DFT results

Crystal	Symmetry	System	Functional	Remark	Result
hexagonal gallium mononitride	-	Mg-In pair (Mg_Ga–In_Ga), charge -1, Cs symmetry, local vibrational mode: the highest of 3, in a phonon gap	RPBE at r²SCAN's lattice	its lab check passed, but had no case like this	harmonic frequency 368 cm^-1
hydroxylated (001) surface of monoclinic HfO₂ with 7.6 bridging OH groups per nm²	-	band of the bend of OH bonded to two Hf (the 2nd highest in wavenumber of 4 such; one mode per cell) at the reacting site after the step O-H* + O-HfCl3* → (O)2HfCl2* + HCl (earlier: HfCl4 binds at O-H and loses Cl as HCl; one surface proton had also moved), lateral cell size 1.1 nm²	rev-vdW-DF2	such values missed their lab check in r2SCAN+rVV10; the product may have lower forms	harmonic vibrational frequency 793 cm^-1
α-cristobalite SiO2(101) with 4.9 single silanols per nm²	-	band of the Si-O stretch of OH bonded to Si (the lower in wavenumber of 2 such; one mode per cell) at the reacting site after the step Mg-O-H* + Hf(NMe2)4 → Mg-O-Hf(NMe2)3* + HNMe2 (earlier: MgCp2 binds at O-H and loses Cp as CpH, then H2O replaces the grafted group's Cp with OH, releasing CpH), 1.6 nm² cell	rev-vdW-DF2	such values missed their lab check in r2SCAN+rVV10; the product may have lower forms	harmonic vibrational frequency 885 cm^-1
rutile titanium(IV) oxide	-	H-Al pair (Hᵢ–Al_Ti), charge 0, C1 symmetry, local vibrational mode: the highest of 2, mainly a stretch of O-H	DFT (r2SCAN)	the perfect host has unstable modes in r2SCAN	harmonic frequency 3552 cm^-1; harmonic frequency with the defect's H replaced by D 2584 cm^-1; harmonic vibrational frequency with ¹⁸O substituted for ¹⁶O at an O site 0.98 Å from the defect H atom 3541 cm^-1
α-aluminum(III) oxide	-	C-C pair (C_Al–C_Al), charge -2, Ci symmetry, local vibrational mode: the 3rd highest of 5, shared by the defect's C and C	DFT (r2SCAN)	its lab check passed, but had no case like this	harmonic frequency 1352 cm^-1; harmonic frequency with both ¹²C atoms of the defect replaced by ¹³C 1318 cm^-1
cubic Y2O3	Ia-3	Hf on Y's site next to N on O's site, charge 0, C1 symmetry, local vibrational mode: the only one	RPBE at r²SCAN's lattice	its lab check passed, but had no case like this	harmonic frequency 695 cm^-1
germanium-I	-	H-Ga pair (Hᵢ–Ga_Ge), at the measured lattice, charge 0, Cs but nearly C3v symmetry, local vibrational mode: the highest of 3, mainly a stretch of Ge-H	DFT-PBEsol	rough, as the stretch pulls hard on its neighbours	harmonic frequency calculated in the 64-atom host supercell with one k-point 1879 cm^-1
zinc-blende InP	F-43m	N on P's site next to a vacancy of P, charge +1, C1 symmetry, local vibrational mode: the 3rd highest of 3	HSE06 at r²SCAN's lattice	the structure may be metastable in r2SCAN	harmonic frequency calculated in the 64-atom host supercell with one k-point 396 cm^-1
β-Si₃N₄(101̄0) with NH₂ and NH coverages of 4.5 and 4.5 nm⁻²	-	band of the umbrella of CH3 bonded to Si (3 modes per cell) at the reacting site after the step N-H* + SiMe3(NMe2) → N-SiMe3* + HNMe2, lateral cell size 1.3 nm²	r²SCAN+rVV10	such values missed their lab check in r2SCAN+rVV10; the product may have lower forms	intensity-weighted band centre (harmonic) 1265 cm^-1; harmonic wavenumber after deuteration (H → D) 1001 cm^-1
pristine Mo(110)	-	band of the bend of SiH bonded to three Mo (the lower in wavenumber of 2 such; one mode per cell) at the reacting site before the step SiH3* → SiH2* + H* (earlier: SiH4 dissociates at its bond to H), lateral cell size 1.1 nm²	DFT-PBEsol	such values missed their lab check in r2SCAN+rVV10	harmonic vibrational frequency 486 cm^-1
Si(110) with adsorbed H covering the rest of the surface	-	band of the bend of SiH bonded to three Si (the higher in wavenumber of 2 such; one mode per cell) at the reacting site after the step Si2H6(g) → SiH3* + SiH3* (at two bonded surface atoms (bare Si and bare Ge)), lateral cell size 1.3 nm²	rev-vdW-DF2	the product may have lower forms	harmonic vibrational frequency 635 cm^-1
p(2×2)-O on Ru(0001) at a quarter monolayer in hcp hollows	-	band of the symmetric Ru-C stretch of CH2 bonded to C and two Ru (mixed with the skeletal bend at CH2 bonded to C and two Ru; one mode per cell) at the reacting site after the step ZnEt2 → ZnEt* + Et*, lateral cell size 1.0 nm²	r²SCAN+rVV10	such values missed their lab check in r2SCAN+rVV10; the product may have lower forms	harmonic vibrational frequency 396 cm^-1; harmonic wavenumber after deuteration (H → D) 347 cm^-1